LAK with a full core hole on r²SCAN geometries gives an O atom (neighbours Ga at 1.88 Å (which has 4 O), Ga at 1.89 Å (4 O), Ga at 1.95 Å (5 O); 1.97 Å from the defect) at an O vacancy (charge +2; the missing O was bonded to 2 Ga; nearest metals Ga at 2.4 Å, Ga at 2.7 Å, Ga at 3.0 Å, Ga at 3.3 Å and Ga at 3.5 Å) in amorphous-phase Ga2O3 (remark: such values missed their lab check; a learned potential made the glass) an O K-edge NEXAFS onset shift referenced to the same atom without the defect of -0.29 eV and an E_centroid(with defect) − E_centroid(without defect) for the same atom's O K-edge absorption of -0.39 eV. transition-state theory on r²SCAN+rVV10 predicts that the reaction Mo(NMe2)4 → Mo(NMe2)3* + NMe2* (with further changes of bonds; Mo(NMe2)4 = tetrakis(dimethylamido)molybdenum) on hydroxylated m-ZrO2(-111) with 4.5 bridging OH/nm² (cell footprint 1.33 nm², gas pressure set to 10 Pa) (remark: this method missed its lab check on sticking probabilities; a lower path may exist; includes a rearrangement of the surface; its electronic state is in doubt; with estimated vibrations) has a log10 of the frequency factor for reaction of the adsorbed molecule in s⁻¹ at 250 °C of 12.4 and a log10 of the first-order rate constant for reaction of the adsorbed species, in s⁻¹, at 250 °C of -1.6. r²SCAN+rVV10 on rescaled r²SCAN geometries gives S trapped at a vacancy of Al in RuAl (Pm-3m) (S next to 8 Ru and 6 Al, including the vacancy's formation, S taken from S2 gas, removed Al referred to the pure element) (remark: not checked against measurements) a dissolution energy neglecting zero-point vibrations of 0.59 eV and a solution energy including r2SCAN zero-point energy of 0.60 eV. DFT-LDA gives polar orthorhombic (Pca21) HfO2 with Sr on 3.12% of the cation sites and compensating vacancies on 1.56% of the O sites ((001) film at -2% biaxial strain, one quasi-random Hf31SrO63 cell, lowest unconstrained path found for polarization reversal in 32 formula units) (remark: not checked against measurements; the path passes a structure below both polar states) a ferroelectric switching energy barrier of 30.5 meV per formula unit. r²SCAN+rVV10 predicts that rutile TiO2 with 2 La for Ti and 1 O vacancy in 12 formula units (lowest arrangement found, stress-free, space group P1) (remark: not checked against measurements; the rutile cell is probably only metastable; the rutile cell is partly reconstructed; the rutile cell can't hold a distortion that may lower it) has a La-site ECoN of 6.7, a maximum displacement of lanthanum atoms from their ideal sites of 0.87 Å and a maximum displacement of oxygen atoms from their ideal sites of 1.04 Å. r²SCAN+rVV10 predicts that monoclinic (P21/c) ZrO2 with Y on 6.25% and Gd on 6.25% of cation sites and compensating vacancies on 3.12% of O sites (zero pressure, one Zr28Y2Gd2O62 SQS) has a ρ of 5.857 g/cm^3 and an effective polar optical phonon frequency of 336 cm⁻¹. rev-vdW-DF2 gives the dissociation step *Rh(CH2CHCH2)3 → *Rh(CH2CHCH2)2 + *CH2CHCH2 on H/Rh(111) with 12.7 H atoms per nm² already on the surface (in-plane cell area 1.57 nm²) (remark: this method missed its lab check on clean surfaces' barriers; the clean surface was searched harder than the layer; DFT didn't follow the whole path; the clean surface's value is doubtful) a coverage-induced shift of the transition-state energy from its clean-surface value, both relative to the gas phase of -0.02 eV. r²SCAN+rVV10//rev-vdW-DF2 predicts that cleavage of hydrogen from surface-bound CH2NH, with CH2N and H both staying adsorbed, on Al3Ta(110) terminated by aluminum (remark: not checked against measurements) has a ΔE_r (each adsorbed species calculated separately) of 0.21 eV. r2SCAN meta-GGA predicts that polar orthorhombic (Pca21) ZrO2 with Y on 12.5% of the cation sites and Mo on 6.25% of the cation sites (stress-free, one quasi-random Zr26Y4Mo2O64 cell, uniform polarization reversal with the polar and spacer layers swapping roles) (remark: not checked against measurements) has a ferroelectric switching energy barrier of 13.8 meV per formula unit, an energy of the switched state referenced to the as-built state, dopants staying on the same sites of 3.5 meV per formula unit and a P_sp (half the switching charge along c) of 43.7 μC cm⁻². r²SCAN+rVV10 predicts that 6-atom Pd cluster on the W(110) surface (before reaction with the surface) (remark: this method missed its lab check) has an energy of the heaped or upright form less the flat-lying form of 1.95 eV. ωB97M-V//ωB97X-D3(BJ) predicts that gaseous CoCl2(OMe2) (name: dichloro(dimethyl ether)cobalt) has a cobalt 3d content of the orbital containing the added electron in the fragmented negative ion of 68 %, a cobalt 4s content of the orbital containing the added electron in the fragmented negative ion of 29 % and a root-mean-square (RMS) radius of the attached electron's orbital in the fragmented anion of 1.2 Å. scalar-relativistic PBE0 predicts that an isolated system of one neutral ruthenium atom and one neutral iodine atom (lowest state found, impact parameter b = 0, vs. E_cm) (remark: not checked against measurements) has a closest-approach distance at 1 eV of 1.960 Å, a closest-approach distance at 3 eV of 1.880 Å, a closest-approach distance at 10 eV of 1.715 Å, a closest-approach distance at 30 eV of 1.502 Å, a closest-approach distance at 100 eV of 1.230 Å and a closest-approach distance at 300 eV of 0.973 Å. transition-state theory on r²SCAN+rVV10 predicts that FC6H4NH2 adsorbed on clean (110) surface of molybdenum (A = 1.12 nm² per cell) has an Arrhenius activation energy of molecular desorption at 250 °C of 3.30 eV, a log10 of the prefactor of molecular desorption in s⁻¹ at 250 °C of 19.2, a 150 °C rate constant for desorption as the intact molecule, as log10(k/s⁻¹) of -20.1, a 250 °C rate constant for desorption as the intact molecule, as log10(k/s⁻¹) of -12.6, a 350 °C rate constant for desorption as the intact molecule, as log10(k/s⁻¹) of -7.5 and a 450 °C rate constant for desorption as the intact molecule, as log10(k/s⁻¹) of -3.9. r²SCAN+rVV10 predicts that polar orthorhombic Hf0.5Zr0.5O2 (space group 29) with cation-site Sr at 9.38% and compensating O vacancies on 4.69% of the O sublattice (stress-free, one Zr15Hf14Sr3O61 SQS, homogeneous ferroelectric reversal along the tetragonal-mediated path) (remark: not checked against measurements; the tetragonal structure is distorted; the reversed state isn't stable) has a barrier to the t-phase of 22.2 meV per formula unit. HISS predicts that interstitial H in amorphous In-Zn oxide (In:Zn = 2:1) (168-atom sample no. 8) (remark: a learned potential made the glass; the activation energy is too high, to judge by measurements; the highest saddle's energy is only estimated; corrected for the glass's own relaxation) has a macroscopic migration barrier, highest saddle on the easiest long-range path minus deepest-site energy, q = +1 of 1.45 eV. r2SCAN meta-GGA predicts that an In atom (bonded to 6 O at 2.10 to 2.27 Å) in amorphous-phase InGaZnO4 (non-defective cell, melt-quench realization 6) (remark: such values missed their lab check, which had only other elements; a learned potential made the glass) has a nuclear quadrupole interaction constant C_Q(¹¹⁵In) of -159 MHz and an asymmetry parameter of the nuclear quadrupole interaction of 0.36. ωB97M-V/SMD//B3LYP-D4 gives Si–Ge oxidation by HO2⁻(aq) in SiGe modeled as the SiHF2-GeH3 cluster (microsolvated by 3 additional H2O, c(etchant) = 1 mol/L, oxidation in multiple steps) (remark: this method missed its lab check; ωB97M-V's barriers for Ge and SiGe are far above those from measured etch rates) a gas-phase electronic energy term in the Gibbs free energy barrier ΔG‡ at 25 °C of 43.5 kJ/mol, a continuum solvation correction ΔΔG_solv to the free-energy barrier at 25 °C of -0.7 kJ/mol, a ΔZPE term of the free-energy barrier ΔG‡ at 25 °C of -5.9 kJ/mol, a thermal enthalpy term ΔH‡_therm of the Gibbs energy of activation at 25 °C of -0.2 kJ/mol and a −TΔS contribution to ΔG‡ at 25 °C of 2.1 kJ/mol. r2SCAN meta-GGA predicts that Mg on Si's site in β-Si3N4 (P63/m) (charge 0, Cs symmetry, local vibrational mode: the 6th highest of 6, mostly of atoms other than the defect's Mg, in a phonon gap) (remark: its lab check passed, but had no case like this; a nearby empty level may soften the modes too much; may lie within the host's longitudinal optical band) has a ²⁴Mg → ²⁶Mg isotope shift of the harmonic frequency (defect Mg atom substituted) of -1.9 cm⁻¹. HSE06 on r²SCAN+rVV10 geometries predicts that an unsupported 8-cation-layer (101) slab cleaved from ferroelectric o-HfO2 (Pca21) (polar axis c, with 1 × (3 O replaced by 2 N) on each face per 36 Å² cell, faces named by its polarization as cut) (remark: not checked against measurements; the film left that phase as it relaxed, and what it became depends on the search) has a surface excess energy per unit area, averaged over the top and bottom surfaces and referenced to the crystal and free NH3 and H2O at 0 K of 3.395 J/m^2, a formation energy relative to bulk monoclinic P21/c and gas-phase NH3 and H2O at 0 K of 1036.6 meV per cation, an energy to replace 3 O of the bare film with 2 N, using NH3 and producing H2O (negative if favored) of 3.344 eV and an E_vac(P+ face) − E_vac(P− face) of 0.01 eV. PW6B95-D3(BJ) on a saddle from the learned potential OrbMol-v2 gives the gas-phase formation of SiCl(CH2CH3)(CH3)2 and Zn(C2H5)(CH3) from SiCl(CH3)3 and Zn(C2H5)2 via ligand exchange (remark: not checked against measurements; DFT didn't confirm this saddle) a singlet transition-state energy without ZPE relative to the free reactants of 151.6 kJ/mol. optB88-vdW//rev-vdW-DF2 gives the reaction PtCl2(CO)2(g) + Si2H6(g) → PtSi(s) + SiCl2(g) + 2 CO(g) + 3 H2(g) (remark: this method missed its lab check, putting depositions too far uphill) a reaction energy from total electronic energies of -0.58 eV, a Gibbs free energy of reaction at 200 °C and 1 bar partial pressure of each gas of -3.18 eV, a Gibbs free energy of reaction at 300 °C and 1 bar partial pressure of each gas of -3.67 eV and a Gibbs free energy of reaction at 400 °C and 1 bar partial pressure of each gas of -4.15 eV. transition-state theory on optB88-vdW//r²SCAN+rVV10 gives tetrakis(dimethylamido)hafnium adsorbed on a full inhibitor layer of butylphosphonic acid (bound by BuPO3H2 + OH* → PC4H10O3* + H2O; 5.4 per nm²) on OH-terminated amorphous Al2O3 (7.2 OH nm⁻²) (cell footprint 1.11 nm², gas pressure set to 10 Pa) (remark: not checked against measurements; one patch of a glass that a learned potential made; the reference layer relaxed to a lower form; the slab has a lower form; with estimated vibrations) a log10 θ_mol,eq (fractional, non-reactive) at 250 °C of -7.1. r²SCAN-D4//ωB97X-D3(BJ) predicts that Cl⁻ formation from gaseous AlCl2(PH3) by electron-induced ion-pair dissociation, leaving AlCl(PH3)⁺ (remark: not checked against measurements) has a thermochemical onset at 0 K of 7.50 eV. ωB97M-V/SMD//B3LYP-D4 gives the first transition state in the aqueous oxidation of the Ge-Si bond of Ge(SiH3)3-SiH3 (a cluster model of SiGe) by HO2⁻ (3 further explicit waters, etchant at 1 mol/L, multistep oxidation; at this point: Si-O forms) (remark: the vibrations don't confirm a saddle) a WBI(Ge–Si_leaving) of 0.97, an IAO charge on the central Ge atom of -0.29 e and an IAO-derived partial atomic charge on the Si being displaced of 0.50 e. transition-state theory on r²SCAN+rVV10 predicts that H2 adsorbed on a full inhibitor layer of trimethoxy(propyl)silane (bound by Si(nPr)(OMe)3 → SiC6H15O3* + ½ H2; 1.9 per nm²) on bare Ru(0001) (1.57 nm² cell) (remark: this method missed its lab check on layers' densities and losses; the adsorbed molecule has a nearly broken bond; the reference surface relaxed to a lower form) has an Arrhenius activation energy of molecular desorption at 250 °C of 0.33 eV, a log10 of the prefactor of molecular desorption in s⁻¹ at 250 °C of 15.1, a 150 °C rate constant for desorption as the intact molecule, as log10(k/s⁻¹) of 11.1, a 250 °C rate constant for desorption as the intact molecule, as log10(k/s⁻¹) of 11.9, a 350 °C rate constant for desorption as the intact molecule, as log10(k/s⁻¹) of 12.4 and a 450 °C rate constant for desorption as the intact molecule, as log10(k/s⁻¹) of 12.7. PBE0-D3(BJ)//ωB97X-D3(BJ) predicts that the gas-phase formation of Rh(SiH3)(CO)2 and CH3CHCH2 from Rh(CH2CHCH2)(CO)2 and SiH4 by silylation (remark: not checked against measurements) has a 298 K enthalpy of the transition structure for elementary step 2 of 2 on the singlet PES relative to infinitely separated reactants of 39.6 kJ/mol. transition-state theory on r²SCAN+rVV10 predicts that the etch step *AuCl2 + *Cl → AuCl3(g) (the Au is an adatom, and takes Cl from the terrace) on Au(111) with 5.2×10¹⁴ Cl/cm² on its terrace (surface area of 1.16 nm² per cell) (remark: not checked against measurements; the products lie above the transition state; the saddle may be that of another motion) has a log10 of the rate coefficient for barrier crossing in s⁻¹ at 25 °C of -2.9, a log10 of the rate coefficient for barrier crossing in s⁻¹ at 250 °C of 3.7 and a log10 of the rate coefficient for barrier crossing in s⁻¹ at 600 °C of 7.2. HSE06-D3(BJ)//r²SCAN+rVV10 gives the reaction O-H* + Ru(cymene)(chd) → O-Ru(chd)(cymene·H)* (Ru(cymene)(chd) = (1,3-cyclohexadiene)(p-cymene)ruthenium) on OH-terminated amorphous SiO2 (4.1 OH nm⁻²) (A = 1.45 nm² per cell) (remark: r2SCAN+rVV10 missed its lab check on barriers; a lower path may exist; one patch of a glass that a learned potential made; the reference surface relaxed to a lower form; the slab has a lower form) an E_TS relative to the separated reactants of 0.36 eV. r2SCAN meta-GGA gives a complex of a substitutional Ge atom and a substitutional N atom (GeSi–NSi) in Si (charge -1, C3v symmetry, local vibrational mode: the only one, 2-fold degenerate) a harmonic ¹⁴N → ¹⁵N isotope shift for the defect N atom of -17.9 cm⁻¹. r²SCAN-D4//ωB97X-D3(BJ) gives the gas-phase dissociative ionization e⁻ + SiCl(SH) → SiCl + SH⁺ + 2 e⁻ (remark: not checked against measurements) a thermochemical onset at 0 K of 13.98 eV. ωB97M-V//ωB97X-D3(BJ) gives electron-attachment-induced ligand dissociation of gaseous ZrF4(thf) into ZrF4⁻ and THF (thf: tetrahydrofuran) (remark: not checked against measurements) a thermochemical onset at 0 K of 0.45 eV. DFT (PBEsol) gives polar orthorhombic (Pca21) Hf0.5Zr0.5O2 with Ca on 3.12% of the cation sites and compensating vacancies on 1.56% of the O sites ((111) film at +1% biaxial strain, one quasi-random Zr16Hf15CaO63 cell, single domain, axis 1 the long one and 3 along the polarization as counted from fluorite) (remark: not checked against measurements) an elastic stiffness constant C44 of 78 GPa, an elastic stiffness constant C55 of 73 GPa and an elastic stiffness constant C66 of 107 GPa.